The bound P–vacancy pair, with the vacancy on the Si site, in orthorhombic TiSi₂ (titanium disilicide) (space group Cmcm, no. 63) (minimum-energy site among the crystallographically distinct Si positions) was studied in RPBE on rescaled r2SCAN geometries (remark: not checked against measurements; the lowest interstitial has a host atom off its site, which may take a high barrier to reach; in the undisturbed crystal it would dissolve less, bind to vacancies more strongly and perhaps move faster), where its base-10 logarithm of the number of vacancies per host atom needed to bind half of the phosphorus atoms at 100 °C equals -66.2, its base-10 logarithm of the number of vacancies per host atom needed to bind half of the phosphorus atoms at 400 °C equals -36.6 and its base-10 logarithm of the number of vacancies per host atom needed to bind half of the phosphorus atoms at 800 °C equals -22.8.
The bound P–vacancy pair, with the vacancy on the N site, in cubic TiN (titanium nitride) (space group Fm-3m, no. 225) was studied in r2SCAN+rVV10 on rescaled r2SCAN geometries (remark: not checked against measurements; the small cell strains the interstitial, raising its energy), where its base-10 logarithm of the number of vacancies per host atom needed to bind half of the phosphorus atoms at 100 °C equals -95.2, its base-10 logarithm of the number of vacancies per host atom needed to bind half of the phosphorus atoms at 400 °C equals -52.4 and its base-10 logarithm of the number of vacancies per host atom needed to bind half of the phosphorus atoms at 800 °C equals -32.6.
The bound P–vacancy pair, with the vacancy on the N site, in orthorhombic MoN (molybdenum mononitride) (space group Pnma, no. 62) was studied in PBEsol on rescaled r2SCAN geometries (remark: not checked against measurements; the small cell strains the interstitial, raising its energy), where its base-10 logarithm of the number of vacancies per host atom needed to bind half of the phosphorus atoms at 100 °C equals -58.4, its base-10 logarithm of the number of vacancies per host atom needed to bind half of the phosphorus atoms at 400 °C equals -32.3 and its base-10 logarithm of the number of vacancies per host atom needed to bind half of the phosphorus atoms at 800 °C equals -20.3.